Sr3PtZn (P21/m) by r2SCAN -> d_NN(Pt–Zn) 2.55 angstrom, d_NN(Sr–Pt) 3.07 angstrom
SnSO₄ (P2₁/c) by r2SCAN -> d_NN(S–O) 1.46 angstrom, d_NN(Sn–O) 2.18 angstrom
ordered TiMnRhGa₀.₅Al₀.₅ (P4̄m2) by r2SCAN -> d_NN(Mn–Ga) 2.64 angstrom, d_NN(Rh–Al) 2.64 angstrom, d_NN(Ti–Mn) 2.64 angstrom, d_NN(Ti–Rh) 2.64 angstrom
SrY₃Al₈ (R3m) by r2SCAN -> NN Al–Al separation 2.76 angstrom, d_NN(Y–Al) 3.24 angstrom, d_NN(Sr–Al) 3.29 angstrom
In₂Hf₃S₆ (C2/m) by r2SCAN -> d_NN(Hf–S) 2.55 angstrom, d_NN(In–S) 2.95 angstrom
Sr₂TaN₃ (Cmc2₁) by r2SCAN -> d_NN(Ta–N) 1.93 angstrom, d_NN(Sr–N) 2.54 angstrom
HoMn6Ge6 (P6/mmm) by r2SCAN -> d_NN(Mn–Ge) 2.51 angstrom, NN Ge–Ge separation 2.54 angstrom, d_NN(Ho–Ge) 2.80 angstrom
BaPt₂Al₂ (I4/mmm) by r2SCAN -> d_NN(Pt–Al) 2.51 angstrom, d_NN(Ba–Pt) 3.43 angstrom
AcIO₅ (C2/c) by r2SCAN -> d_NN(I–O) 1.81 angstrom, d_NN(Ac–O) 2.43 angstrom
TlZnMoF₆ (Imma) by r2SCAN+U -> d_NN(Zn–F) 1.95 angstrom, d_NN(Mo–F) 2.06 angstrom, d_NN(Tl–F) 2.56 angstrom
NbRhGa2 (P4/mmm) by r2SCAN -> d_NN(Rh–Ga) 2.58 angstrom, d_NN(Nb–Ga) 2.82 angstrom
TiNi₁₄Sn (P4/mmm) by r2SCAN -> NN Ni–Ni separation 2.43 angstrom, d_NN(Ni–Sn) 2.52 angstrom, d_NN(Ti–Ni) 2.52 angstrom
ordered SrNi₂Sn₀.₅Si₀.₅ (P3̄m1) by r2SCAN -> d_NN(Ni–Si) 2.44 angstrom, d_NN(Ni–Sn) 2.45 angstrom, d_NN(Sr–Ni) 2.88 angstrom
C₁₇H₇BrMnNO₄ (P1̄) by r2SCAN+rVV10 -> d_NN(H–C) 1.08 angstrom, d_NN(C–O) 1.15 angstrom, d_NN(N–C) 1.33 angstrom, NN C–C separation 1.36 angstrom, d_NN(Mn–C) 1.79 angstrom, d_NN(C–Br) 1.90 angstrom
Sc₂RuZn₂ (I4/mmm) by r2SCAN -> NN Zn–Zn separation 2.62 angstrom, d_NN(Sc–Ru) 2.74 angstrom
RbCaNbS4 (P21/m) by r2SCAN+rVV10 -> d_NN(Nb–S) 2.25 angstrom, d_NN(Ca–S) 2.88 angstrom, d_NN(Rb–S) 3.26 angstrom
K₂Ca₂Si₂O₇ (P3̄1m) by r2SCAN -> d_NN(Si–O) 1.63 angstrom, d_NN(Ca–O) 2.36 angstrom, d_NN(K–O) 2.84 angstrom
LaYCu₂GeSi (P3m1) by r2SCAN -> d_NN(Cu–Ge) 2.43 angstrom, d_NN(Cu–Si) 2.43 angstrom, d_NN(Y–Cu) 3.03 angstrom, d_NN(La–Si) 3.20 angstrom
CaCuGa₅ (P4/mmm) by r2SCAN -> d_NN(Cu–Ga) 2.54 angstrom, NN Ga–Ga separation 2.67 angstrom, d_NN(Ca–Ga) 2.97 angstrom
NaPbLaBr₆ (P3̄1c) by r2SCAN+rVV10 -> d_NN(Na–Br) 2.92 angstrom, d_NN(La–Br) 2.94 angstrom, d_NN(Pb–Br) 3.02 angstrom
Cs₂RbTlI₄ (P2/m) by r2SCAN+rVV10 -> d_NN(Tl–I) 3.55 angstrom, d_NN(Rb–I) 3.62 angstrom, d_NN(Cs–I) 3.77 angstrom
CrFeP2 (Pmn21) by r2SCAN -> d_NN(Cr–P) 2.28 angstrom, d_NN(Fe–P) 2.29 angstrom
HfNb4Mn5 (P4/mmm) by r2SCAN -> d_NN(Nb–Mn) 2.60 angstrom, d_NN(Hf–Mn) 2.73 angstrom
Ti₂Ni₉Si (P4/mmm) by r2SCAN -> NN Ni–Ni separation 2.44 angstrom, d_NN(Ni–Si) 2.44 angstrom, d_NN(Ti–Ni) 2.51 angstrom
C₁₃H₁₀N₂O₆S (P1̄) by r2SCAN+rVV10 -> d_NN(O–S) 1.44 angstrom
NaTlNpCl₆ (P3̄1c) by r2SCAN+U -> d_NN(Np–Cl) 2.62 angstrom, d_NN(Na–Cl) 2.80 angstrom, d_NN(Tl–Cl) 3.21 angstrom
FePdSb₆ (C2/m) by r2SCAN -> d_NN(Fe–Sb) 2.52 angstrom, d_NN(Pd–Sb) 2.65 angstrom
Sc₃CoRh₂ (P3̄m1) by r2SCAN -> d_NN(Sc–Co) 2.74 angstrom, d_NN(Sc–Rh) 2.74 angstrom
C₁₂H₁₁HgI₂N₃O₂ (P1̄) by r2SCAN+rVV10 -> d_NN(N–H) 1.01 angstrom, d_NN(C–H) 1.08 angstrom, d_NN(C–O) 1.23 angstrom, d_NN(C–N) 1.33 angstrom, d_NN(Hg–N) 2.51 angstrom, d_NN(Hg–I) 2.66 angstrom
Rb2CeScS4 (P2/m) by r2SCAN+rVV10 -> d_NN(Sc–S) 2.63 angstrom, d_NN(Ce–S) 2.83 angstrom, d_NN(Rb–S) 3.24 angstrom
TlPuVCl₆ (P3̄1c) by r2SCAN+U+rVV10 -> d_NN(V–Cl) 2.50 angstrom, d_NN(Pu–Cl) 2.73 angstrom, d_NN(Tl–Cl) 3.14 angstrom
C₁₄H₁₂Cl₂N₂O (P1̄) by r2SCAN+rVV10 -> d_NN(C–H) 1.08 angstrom, d_NN(C–O) 1.23 angstrom, d_NN(C–N) 1.32 angstrom, NN C–C separation 1.37 angstrom, d_NN(C–Cl) 1.73 angstrom